Simulation summary

When C on Be's site in wurtzite BeO (P63mc) (charge -4, C relaxed off the site, like an interstitial beside a vacancy) is calculated with DFT (PBEsol), the carbon–oxygen separation (2nd closest O atom neighbouring C or its initial position) is 2.78 Å, the C–O stretching force constant for the 2nd nearest O atom among the neighbors of C and of its initial site is 3.1 eV/Å², the C···O contact distance for the 3rd to 4th closest of the O atoms adjacent to C or to its site before relaxation is 2.93 Å and the k_stretch(C–O) for the 3rd–4th closest O to C among those adjacent to it or to its initial site is 0.4 eV/Å². When C incorporated on the O sublattice in beta-Ga₂O₃ (threefold (two tetrahedral Ga neighbors) O site, neutral, C relaxed off the site) is calculated with DFT (PBEsol), the closest C···O contact distance among O atoms adjacent to C or to its site before relaxation is 1.57 Å, the k_stretch(C–O) for the O closest to C among those adjacent to it or to its initial site is 6.7 eV/Å², the C–Ga distance for the 2 nearest Ga atoms among the neighbors of C and of its initial site is 1.94 Å, the k_stretch(C–Ga) for the 2 nearest Ga neighbouring C or its starting site is 12.0 eV/Å², the C–Ga distance for the 3rd nearest Ga atom among the neighbors of C and of its initial site is 1.98 Å and the stretching constant k(C–Ga) for the 3rd nearest Ga among atoms neighboring C or its starting site is 10.8 eV/Å². We ran DFT (PBEsol) on C on In's site in bixbyite In2O3 (Ia-3) (C2-symmetric In site, charge +1, C relaxed off the site, like an interstitial beside a vacancy) and found that its closest C···O contact distance among O atoms adjacent to C or to its site before relaxation is 1.28 Å, its carbon–oxygen separation (2nd closest O atom neighbouring C or its initial position) is 1.31 Å, its C–O distance for the 3rd nearest O atom among the neighbors of C and of its initial site is 1.32 Å, its carbon–oxygen separation for the 4th to 5th nearest O atoms in the combined coordination environment of C and its original site is 3.12 Å and its distance r(C–O) to the 6th nearest O (counting atoms neighbouring C or its site before relaxation) is 3.40 Å. When C on Al's site in alpha-Al2O3 (R-3c) (neutral, 1 unpaired electron, C relaxed off the site) is calculated with DFT (PBEsol), the C–O distance for the 3 nearest O atoms among the neighbors of C and of its initial site is 1.41 Å, the k_stretch(C–O) for the 3 nearest O neighbouring C or its starting site is 14.9 eV/Å², the carbon–oxygen separation for the 4th to 6th nearest O atoms in the combined coordination environment of C and its original site is 2.61 Å and the radial force constant for the 4th to 6th shortest C–O contacts (counting O atoms neighbouring C or its unrelaxed site) is 0.1 eV/Å². We ran DFT (r2SCAN) on C incorporated on the Zn sublattice in ZnO (charge +2, C relaxed off the site) and found that its C–O distance for the 3 nearest O atoms among the neighbors of C and of its initial site is 1.31 Å and its distance r(C–O) to the 4th nearest O (counting atoms neighbouring C or its site before relaxation) is 2.63 Å. When C incorporated on the Hf sublattice in monoclinic HfO₂ (neutral, C relaxed off the site, like an interstitial beside a vacancy) is calculated with DFT (r2SCAN), the C–O distance for the 2 nearest O atoms among the neighbors of C and of its initial site is 1.28 Å, the k_stretch(C–O) for the 2 nearest O neighbouring C or its starting site is 37.1 eV/Å², the C–O distance for the 3rd nearest O atom among the neighbors of C and of its initial site is 1.31 Å, the stretching constant k(C–O) for the 3rd nearest O among atoms neighboring C or its starting site is 29.1 eV/Å², the distance r(C–O) to the 4th nearest O (counting atoms neighbouring C or its site before relaxation) is 2.55 Å and the longitudinal spring constant between carbon and its 4th nearest oxygen atom among the neighbors of its relaxed and initial positions is -0.1 eV/Å².